First-principles data

compound, space group, functional, result
Ba-Sr-Bi compound Ba₂SrBi₂, P4/mbm, r2SCAN+rVV10, average Bader volume per Ba atom 31.1 Å^3; average Bader volume per Sr atom 28.6 Å^3; average Bader volume per Bi atom 58.7 Å^3
thallium calcium copper chloride (TlCaCuCl₄), P2₁/m, r2SCAN+rVV10, mean net atomic charge of Tl from Bader analysis 0.77 e; mean net atomic charge of Ca from Bader analysis 1.60 e; mean net atomic charge of Cu from Bader analysis 0.61 e; mean net atomic charge of Cl from Bader analysis -0.74 e
Zr-Ru-In compound Zr₃Ru₂In, P4/mmm, r2SCAN, absorption cross section per unit volume of a small sphere in water from 400 to 700 nm 12 μm²/μm³; absorption cross section per unit volume of a small sphere in water from 700 to 1350 nm 3.4 μm²/μm³
hafnium titanium nickel germanide (Hf₂TiNi₄Ge₄), Immm, r2SCAN, bulk modulus B 171 GPa
Au-Pd-Al compound Au₂PdAl, Cmcm, r2SCAN, average Bader volume per Au atom 20.8 Å^3; average Bader volume per Pd atom 17.5 Å^3; average Bader volume per Al atom 5.8 Å^3
cesium rubidium protactinium oxide (Cs₂RbPa₂O₇), I4/mmm, r2SCAN, occupation n_5p per Cs atom 5.9; DOS-weighted average of E − EF over occupied Cs 5p states -6.86 eV; occupation n_4p per Rb atom 5.9; DOS-weighted average of E − EF over occupied Rb 4p states -8.99 eV; occupation n_6d per Pa atom 1.7; DOS-weighted average of E − EF over occupied Pa 6d states -2.58 eV
nickel palladium oxide (Ni₂Pd₃O₈), C2/m, r2SCAN+U, nearest-neighbour bond length d(Ni–O) 1.94 Å; nearest-neighbour bond length d(Pd–O) 1.97 Å
cadmium manganese plutonium oxide (CdMnPuO₆), P3̄1c, r2SCAN+U, Mn spin moment magnitude (with SOC) 2.60 μB; Pu spin moment magnitude (with SOC) 2.05 μB; net spin magnetisation including spin-orbit coupling 4.91 μB per formula unit